* tetragonal Na2NpGeO6 (P4_2/m): r²SCAN elastic modulus c16 5.8 GPa
* monoclinic SrCuInSe3 (P2_1/m): r2SCAN+rVV10 elastic modulus c44 25.6 GPa, elastic modulus c55 28.1 GPa, elastic modulus c66 34.4 GPa, elastic modulus c15 -1.2 GPa, elastic modulus c25 0.7 GPa, elastic modulus c35 3.2 GPa
* NaBC6H3F5 (P21): r2SCAN+rVV10 elastic modulus c44 6.7 GPa, elastic modulus c55 9.8 GPa, elastic modulus c66 4.6 GPa, elastic modulus c15 7.8 GPa, elastic modulus c25 2.0 GPa, elastic modulus c35 6.7 GPa
* rhombohedral Li8SnO6 (R-3): r²SCAN elastic modulus c15 24.8 GPa
* KNaPtP2 (Cmcm): r²SCAN elastic modulus c44 26.8 GPa, elastic modulus c55 8.7 GPa, elastic modulus c66 19.3 GPa
* Al2Sn2Se5 (C2/m): r2SCAN+rVV10 elastic modulus c46 -3.8 GPa
* monoclinic Ta3W (P2/m): r²SCAN elastic modulus c11 311 GPa, elastic modulus c12 180 GPa, elastic modulus c13 180 GPa, elastic modulus c22 321 GPa, elastic modulus c23 188 GPa, elastic modulus c33 321 GPa
* CuInO(PO4) (Pnma): r²SCAN elastic modulus c11 179 GPa, elastic modulus c12 95.1 GPa, elastic modulus c13 116 GPa, elastic modulus c22 270 GPa, elastic modulus c23 110 GPa, elastic modulus c33 223 GPa
* orthorhombic La3CoSn7 (Amm2): r²SCAN elastic modulus c11 112 GPa, elastic modulus c12 49.5 GPa, elastic modulus c13 37.8 GPa, elastic modulus c22 127 GPa, elastic modulus c23 33.9 GPa, elastic modulus c33 104 GPa
* monoclinic La3NiGa (C2/m): r²SCAN elastic modulus c46 1.4 GPa
* rhombohedral MgZnFe4O8 (R3m): r2SCAN+U elastic modulus c11 306 GPa, elastic modulus c12 133 GPa, elastic modulus c13 118 GPa, elastic modulus c33 301 GPa, elastic modulus c44 68.5 GPa, elastic modulus c14 17.4 GPa
* orthorhombic La2CuScS5 (Pnma): r²SCAN elastic modulus c44 47.3 GPa, elastic modulus c55 28.1 GPa, elastic modulus c66 44.5 GPa
* monoclinic La2IrAgAl (P2_1/m): r²SCAN elastic modulus c11 62.6 GPa, elastic modulus c12 55.5 GPa, elastic modulus c13 51.9 GPa, elastic modulus c22 94.1 GPa, elastic modulus c23 49.2 GPa, elastic modulus c33 73.2 GPa
* monoclinic Ba3SrRu2O9 (C2/c): r²SCAN elastic modulus c46 6.7 GPa
* monoclinic Sr2GeSb2 (P2_1/c): r2SCAN+rVV10 elastic modulus c11 69.8 GPa, elastic modulus c12 24.5 GPa, elastic modulus c13 15.3 GPa, elastic modulus c22 60.4 GPa, elastic modulus c23 17.8 GPa, elastic modulus c33 82.0 GPa
* tetragonal NbFe2Pd9 (P4/mmm): r²SCAN elastic modulus c11 264 GPa, elastic modulus c12 156 GPa, elastic modulus c13 158 GPa, elastic modulus c33 255 GPa, elastic modulus c44 108 GPa, elastic modulus c66 110 GPa